Simulation summary

Compound, Case, Method, Remark, Result
amorphous In-Ga oxide (In:Ga = 1:5), "Ga atom (bonded to 5 O; 2.58 Å from the defect) at interstitial H (charge +1; as a hydroxyl; nearest metals Ga at 2.4 Å, Ga at 2.6 Å, Ga at 2.9 Å, Ga at 2.9 Å and In at 3.1 Å)", r2SCAN, such values missed their lab check; a learned potential made the glass; includes a lasting rearrangement of the glass, ⁷¹Ga quadrupole coupling constant (C_Q) 21.7 MHz; EFG asymmetry parameter η 0.31
amorphous Ga-Zn-O with Ga:Zn = 1:2, "Ga atom (bonded to 4 O; 3.68 Å from the defect) at an O vacancy (charge +2; the missing O was bonded to 1 Ga and 3 Zn; nearest metals Zn at 2.3 Å, Zn at 2.8 Å, Zn at 3.3 Å, Zn at 3.3 Å and Zn at 3.6 Å)", HSE06 on r2SCAN geometries, such values missed their lab check; a learned potential made the glass; includes a lasting rearrangement of the glass, ⁷¹Ga quadrupole coupling constant (C_Q) -21.8 MHz